DFT results

BaFCl in P-6m2, #187 by HSE06+BSE => E_B of the lowest-lying direct exciton 0.777 eV, E_X (lowest bright state) 5.487 eV, index of refraction n at a wavelength of 589 nm accounting for electron-hole attraction 1.827; vs observed: BaFCl (tetragonal, P4/nmm): refractive index 1.64 (at 589 nm)
ordered Hf₀.₂₅Ti₀.₇₅O₂ in C222, #21 by HSE06+BSE => E_B of the lowest-lying direct exciton 0.502 eV, index of refraction n at a wavelength of 589 nm accounting for electron-hole attraction 2.427
Mg₂WO₅ in Cmcm, #63 by HSE06+BSE => E_B of the lowest-lying direct exciton 1.483 eV, E_X (lowest bright state) 3.390 eV, index of refraction n at a wavelength of 589 nm accounting for electron-hole attraction 2.100
Sr₂Nb₂O₇ in C2/m, #12, on the lattice of Ca2Nb2O7 by HSE06+BSE => E_B of the lowest-lying direct exciton 1.482 eV, E_X (lowest bright state) 4.416 eV, index of refraction n at a wavelength of 589 nm accounting for electron-hole attraction 1.980; vs observed: unstrained Sr2Nb2O7 (Cmc21): refractive index 2.06 (at 589 nm, least principal value)
Rb₂LuAgCl₆ in Fm-3m, #225 by HSE06+BSE (remark: doubtful) => E_B of the lowest-lying direct exciton 1.891 eV, index of refraction n at a wavelength of 589 nm accounting for electron-hole attraction 1.819
NaBO₂ in Cmc2₁, #36, +3% uniaxial strain along [010] by HSE06+BSE => E_B of the lowest-lying direct exciton 1.355 eV, E_X (lowest bright state) 4.660 eV, index of refraction n at a wavelength of 589 nm accounting for electron-hole attraction 1.587; vs observed: unstrained NaBO2 (R-3c): refractive index 1.461 (at 589 nm, least principal value)
NaSrInF₆ in P312, #149, at 7.5 GPa by HSE06+BSE => E_B of the lowest-lying direct exciton 1.977 eV, E_X (lowest bright state) 6.110 eV, index of refraction n at a wavelength of 589 nm accounting for electron-hole attraction 1.530
M-type LuTaO₄ by HSE06+BSE (remark: doubtful) => E_B of the lowest-lying direct exciton 0.812 eV, index of refraction n at a wavelength of 589 nm accounting for electron-hole attraction 2.188
RbZnBiF₆ in P312, #149 by HSE06+BSE => E_B of the lowest-lying direct exciton 1.887 eV, E_X (lowest bright state) 4.179 eV, index of refraction n at a wavelength of 589 nm accounting for electron-hole attraction 1.668
Na₂HfF₆ in P-31m, #162 by HSE06+BSE => E_B of the lowest-lying direct exciton 3.463 eV, E_X (lowest bright state) 6.905 eV, index of refraction n at a wavelength of 589 nm accounting for electron-hole attraction 1.501
Rb₂Li₂HfSe₄ in C222, #21 by G0W0+BSE => E_B of the lowest-lying direct exciton 0.870 eV, index of refraction n at a wavelength of 589 nm accounting for electron-hole attraction 2.150
Mg₂PN₃ in Cmc2₁, #36, +2% biaxial strain in the (100) plane, other dimensions held by HSE06+BSE => E_B of the lowest-lying direct exciton 0.616 eV, E_X (lowest bright state) 5.076 eV, index of refraction n at a wavelength of 589 nm accounting for electron-hole attraction 2.178
CsRbHCl in R3m, +0.8% biaxial strain in the (0001) plane by G0W0+BSE => E_B of the lowest-lying direct exciton 1.259 eV, E_X (lowest bright state) 4.501 eV, index of refraction n at a wavelength of 589 nm accounting for electron-hole attraction 1.709
LiNbO₃ in P-1, #2 by HSE06+BSE => E_B of the lowest-lying direct exciton 1.087 eV, E_X (lowest bright state) 4.141 eV, index of refraction n at a wavelength of 589 nm accounting for electron-hole attraction 2.174; vs observed: LiNbO3 (R3c): refractive index 2.2 (at 1550 nm)
Rb2GeF4Br2 in I4/mmm, +2.25% biaxial strain in the (100) plane by HSE06+BSE => E_B of the lowest-lying direct exciton 2.190 eV, E_X (lowest bright state) 4.018 eV, index of refraction n at a wavelength of 589 nm accounting for electron-hole attraction 1.675
In2TiO5 in Cmcm by HSE06+BSE => E_B of the lowest-lying direct exciton 0.614 eV, index of refraction n at a wavelength of 589 nm accounting for electron-hole attraction 2.251